## amorphous indium gallium zinc oxide with an atomic ratio of In:Ga:Zn = 3:2:1, O atom (of those within 4 Å) whose 1s level changes most at an O vacancy (charge +2)
r2SCAN with a full core hole results
remark: such values missed their lab check; a learned potential made the glass; some sites aren't minima in HSE06; some sites include a lasting rearrangement of the glass
center of gravity of the O K-edge absorption from 528 to 548 eV (mean of the 3 sites coordinated to 3 In, 1 eV broadening, energy scale calibrated to the measured ZnO peak): 538.18 eV
E_centroid (O K-edge XAS, 528–548 eV, 1 eV broadening, calibrated to expt. ZnO peak, avg. of the 4 sites bonded to 3 In + 1 Ga): 538.62 eV
center of gravity of the O K-edge absorption from 528 to 548 eV (mean of the 3 sites coordinated to 4 In, 1 eV broadening, energy scale calibrated to the measured ZnO peak): 538.28 eV
E_centroid (O K-edge XAS, 528–548 eV, 1 eV broadening, calibrated to expt. ZnO peak, avg. of the 3 sites bonded to 1 In + 2 Ga): 538.34 eV
centre of gravity of the oxygen K-edge absorption spectrum over 528–548 eV, with 1 eV broadening and calibration to the measured peak of ZnO, averaged across the 5 sites with 1 In, 1 Ga and 1 Zn as bonded neighbours: 538.60 eV
centre of gravity of the oxygen K-edge absorption spectrum over 528–548 eV, with 1 eV broadening and calibration to the measured peak of ZnO, averaged across the 3 sites with 1 In, 1 Ga and 2 Zn as bonded neighbours: 538.43 eV

## zinc-blende SiC, Ca at the C position, charge state +2, off-center Ca, free-carrier scattering neglected, defect concentration 1×10²⁰ cm⁻³, 300 K, RTA
HSE06 (partly with r2SCAN force constants) + T-matrix and Boltzmann transport results
remark: the same calculation in r2SCAN missed its lab check on dopants that give free carriers; the defect's scattering is probably a little low; may not be converged in the phonon mesh; from a small supercell, whose images affect the defect strongly
cut-off frequency below which phonon modes account for 50% of the lattice heat conduction: 1.9 THz
phonon mean free path (MFP) at which cumulative κ reaches 50% of the total: 3700 nm

## a Ga dangling bond (backed by two As and one O) near the interface of Al2O3 on cation-terminated In0.5Ga0.5As(001), 0.5 Å into the In0.5Ga0.5As from interface 1, the upper cation-terminated (001) face of In0.5Ga0.5As against Al2O3, total charge 0, reaction: among the atoms of Ga-H + HCl, a step that breaks Cl-H and forms In-Cl, Al-O and H-H
r2SCAN+rVV10 results
remark: one path at one site in one model; the H2 is bound to the site; the start is hardly a minimum; the products have a lower arrangement; not checked against measurements
energy of the final state relative to the initial state: -0.04 eV

## lone Cr adatom on stepped Pt(111) at the B step (triangular microfacet)
transition-state theory on r2SCAN+rVV10 with PBEsol's prefactor results
remark: this method missed its lab check on barriers; the slab's magnetism may be an artefact
intralayer hop rate per path on the terrace, 25 °C: 5.1e+09 s⁻¹
intralayer hop rate per path on the terrace, 100 °C: 1.8e+10 s⁻¹
intralayer hop rate per path on the terrace, 250 °C: 7.6e+10 s⁻¹

## a free-standing (-111) film of 6 cation layers cut from monoclinic (P21/c) ZrO2, bare, doped with 1 Zn for Zr and 1 O vacancy per 44 Å² cell, dopants in the middle layers
r2SCAN+rVV10 results
remark: not checked against measurements; the k-mesh can miss a band edge
IE (higher-E_vac face): 6.84 eV
ionisation energy I measured to the lower of the slab's two vacuum levels: 6.45 eV
electron affinity of the surface with the higher vacuum level: 3.15 eV
electron affinity Eea of the termination with the lower vacuum energy: 2.76 eV
computed electronic band gap (counting any surface states): 3.7 eV

## cubic Ir (Fm-3m, No. 225), randomly placed S atoms on Ir sites, c = 5.8/100 per lattice site, no phonons, direction-averaged
LDA + Kubo-Greenwood on PBEsol geometries results
remark: not fully relaxed
ρ0: 28.0 uOhm cm
specific residual resistivity of the defects ρ0/c: 4.9 μΩ cm per % of sites

## a single Cr adatom on bare GaN(10-10)
r2SCAN+rVV10 results
remark: a lower site may have been missed; the adatom is metastable, as it's lower once it enters or rearranges the surface
d_min(adatom–N) at the lowest-energy adsorption site: 1.94 angstrom
perpendicular height over the clean surface's highest atom, in the most favorable site: 1.66 angstrom
Bader charge at the lowest-energy site: 0.66 e
adatom spin moment magnitude (Hirshfeld) at the preferred adsorption site: 4.18 Bohr magnetons

## H-decorated V_O near the interface of amorphous Al2O3 on SnO(001), d_int = 1.1 Å (in a-Al2O3, from interface #1)
r2SCAN+rVV10 results
remark: one site in one model; not checked against measurements
energy gain on capture of a free H atom (positive if bound) without change of the charge state 0: 2.31 eV

## hydroxylated hexagonal La2O3(0001) surface with 10.0 OH/nm², band of the antisymmetric La-O stretch of O bonded to Hf and three La (mixed with the Hf-O stretch of OH bonded to Hf and two La; skeletal bend at La bonded to eight O; one mode per cell) at the reacting site after the step O-H* + HfCl4 → O-HfCl3* + HCl, in-plane cell area of 1.2 nm²
rev-vdW-DF2 results
remark: not checked against measurements; one of several forms of this termination; the product may have lower forms
surface-normal component of the infrared intensity per cell: 0.5 km/mol

## zinc-blende SiGe, S at the Si position, an ordered alloy, charge +1, spin 1/2, about Td symmetry, nucleus: Ge with 4 Si at 2.40 Å, 7.75 Å from the atom with the most spin, mean of 12 alike
r2SCAN on HSE06 geometries results
site spin magnetisation (Voronoi-cell integration): 0.003 electrons

## rutile SnO2, clean (110) surface, ordered monolayer of the sulfonic acid C12H26O3S (R-SO3H → RSO3* + H*, R = dodecyl, H* on a surface anion), packing density 2.33 molecules/nm², 1 per supercell
BEEF-vdW on rev-vdW-DF2 geometries results
remark: this kind of calculation missed its lab check; sensitive to the slab's thickness; such changes were mostly too negative
coating-induced vacuum level shift without band bending: -1.17 eV

## beta-Ga2O3 (C2/m, No. 12), Ir at the Ga position, charge +2, spin 1, on the Ga site with 6 O at a mean 2.00 Å, about Cs symmetry, nucleus: Ga with 6 O at 1.91 to 2.11 Å, 3.13 Å from the atom with the most spin, mean of 2 alike
r2SCAN on HSE06 geometries results
remark: the isotropic part lacks core polarization; in a test radical the isotropic part was over 25% off the all-electron value
⁶⁹Ga isotropic hyperfine coupling: -13.7 MHz
axial hyperfine coupling constant b of ⁶⁹Ga (with A∥ = a + 2b): 0.32 MHz